Ag₂S₃Se [Cc, monoclinic] by PET-MAD-S 1.6 (machine-learned potential) -> atomic volume 22.9 Å³ per atom
As₂NNi₂Sr₂ [C2/m, monoclinic] by r2SCAN+rVV10 -> atomic volume 18.6 Å³ per atom
CrMn₄Ta [Amm2, orthorhombic] by PBEsol -> atomic volume 11.9 Å³ per atom
PbFCl-type FNdSe by PBEsol -> atomic volume 18.7 Å³ per atom
Fe3Pt6MnNi2 [C2/m] by HSE06 (remark: not the ground state) -> atomic volume 14.2 Å³ per atom
Ag₃AuLa₃ [Imm2, orthorhombic] by PET-OMat-S (machine-learned potential) -> atomic volume 27.4 Å³ per atom
Mg2Cd3SeSTe3 [C2221] by SevenNet-0 (machine-learned potential) -> atomic volume 32.0 Å³ per atom
Cl₃FK₂V [Immm, orthorhombic] by PET-OMat-S+D3(BJ) (machine-learned potential) (remark: not the ground state) -> atomic volume 23.7 Å³ per atom
Ge₂HfNi₂Zr [Pmn2₁, orthorhombic] by PET-OMat-S (machine-learned potential) -> atomic volume 15.5 Å³ per atom
OSn₂Sr₆ [P3̄m1, trigonal] by SevenNet-l3i5 (machine-learned potential) -> atomic volume 32.2 Å³ per atom
Ag₂CuInSe₄Ti [P4̄2m, tetragonal] by r2SCAN -> atomic volume 26.7 Å³ per atom
BaLa₃ [R3̄m, rhombohedral] by PBEsol -> atomic volume 37.3 Å³ per atom
Hf₃NTi [Pm3̄m, cubic] by r2SCAN+D3(BJ) -> atomic volume 17.3 Å³ per atom
Ca3Hf2TiIr3Ga3 [Imm2] by HSE06 -> atomic volume 17.3 Å³ per atom
BaMgO₂ [Pnma, orthorhombic] by r2SCAN -> atomic volume 15.7 Å³ per atom
Al₄Cu₅ [I4/mmm, tetragonal] by PET-MAD-S 1.6 (machine-learned potential) -> atomic volume 13.0 Å³ per atom
Fe₅Ni₃PdPt [Amm2, orthorhombic] by PET-OMat-S (machine-learned potential) -> atomic volume 12.3 Å³ per atom
Ga6In2As7Sb [Cm] by r2SCAN -> atomic volume 24.8 Å³ per atom
Hf₂O₈TiZr [Imm2, orthorhombic] by LDA -> atomic volume 11.7 Å³ per atom
STeW [F4̄3m, cubic] by r2SCAN -> atomic volume 22.7 Å³ per atom
NV₂Zn [P6₃/mmc, hexagonal] by r2SCAN -> atomic volume 11.5 Å³ per atom
C₂NiSc [P4/nmm, tetragonal] by PBEsol -> atomic volume 10.0 Å³ per atom
Sr3CaPd4Ag4 [Pmm2] by HSE12 -> atomic volume 21.9 Å³ per atom
Si₄Ta₃Ti [Cmc2₁, orthorhombic] by HSE12s+SOC -> atomic volume 14.9 Å³ per atom